Simulation summary

Crystal & Symmetry & Functional & Remark & Alloy formation enthalpy from the P4/m parent compounds Fe$_5$Co$_4$Ni and Ru$_5$Co$_4$Ni [meV per atom] \\
\hline
NiCo$_4$RuFe$_4$ & Pm & BLYP & doubtful: it includes the strain energy of another functional's geometry & 16.93 \\